{"compound": "KInTe2", "space_group": "I4/mcm", "method": "r2SCAN+rVV10", "density [g/cm³]": 5.01, "decomposition energy (negative if stable) [meV per atom]": -93, "cohesion energy [eV atom⁻¹]": 3.03}
{"compound": "orthorhombic AlGe5Bi2", "space_group": "Pmm2", "method": "r2SCAN+rVV10", "density [g/cm³]": 6.97, "decomposition energy (negative if stable) [meV per atom]": 63, "cohesion energy [eV atom⁻¹]": 3.58, "total density of states (TDOS) at EF [per eV per atom]": 0.21}
{"compound": "Heusler Ru2FeSi", "method": "r2SCAN meta-GGA", "density [g/cm³]": 9.38, "decomposition energy (negative if stable) [meV per atom]": -75, "cohesion energy [eV atom⁻¹]": 5.94, "total density of states (TDOS) at EF [per eV per atom]": 0.51}
{"compound": "tetragonal ZrReO4", "space_group": "I4_1md", "method": "r2SCAN meta-GGA", "density [g/cm³]": 7.84, "decomposition energy (negative if stable) [meV per atom]": 150, "cohesion energy [eV atom⁻¹]": 6.64}
{"compound": "tetragonal Zn8Se7S", "space_group": "P-42m", "method": "HSE06 hybrid DFT", "density [g/cm³]": 5.06, "decomposition energy (negative if stable) [meV per atom]": 4}
{"compound": "triclinic Sc2Mn5", "space_group": "P-1", "method": "r2SCAN meta-GGA", "density [g/cm³]": 5.23, "decomposition energy (negative if stable) [meV per atom]": 41, "cohesion energy [eV atom⁻¹]": 3.54, "total density of states (TDOS) at EF [per eV per atom]": 0.84}
{"compound": "triclinic YAg3PdO4", "space_group": "P1", "method": "r2SCAN meta-GGA", "density [g/cm³]": 7.19, "decomposition energy (negative if stable) [meV per atom]": 134, "cohesion energy [eV atom⁻¹]": 4.34, "total density of states (TDOS) at EF [per eV per atom]": 0.10}
{"compound": "BaAuInO4", "space_group": "I4/mcm", "method": "r2SCAN meta-GGA", "density [g/cm³]": 6.65, "decomposition energy (negative if stable) [meV per atom]": 169, "cohesion energy [eV atom⁻¹]": 4.27}
{"compound": "monoclinic Be2AlPN4", "space_group": "Pc", "method": "r2SCAN+rVV10", "density [g/cm³]": 3.26, "cohesion energy [eV atom⁻¹]": 5.63}
{"compound": "monoclinic CuSnO3", "space_group": "P2_1/c", "method": "r2SCAN+rVV10", "density [g/cm³]": 6.70, "decomposition energy (negative if stable) [meV per atom]": 43, "cohesion energy [eV atom⁻¹]": 4.68}
{"compound": "triclinic Ca5MgFe4(CO3)12", "space_group": "P-1", "method": "r2SCAN meta-GGA", "density [g/cm³]": 3.06, "decomposition energy (negative if stable) [meV per atom]": 19, "cohesion energy [eV atom⁻¹]": 5.81}
{"compound": "trigonal ZnNiFeGaO5", "space_group": "P3m1", "method": "r2SCAN+U", "density [g/cm³]": 5.78, "decomposition energy (negative if stable) [meV per atom]": 119}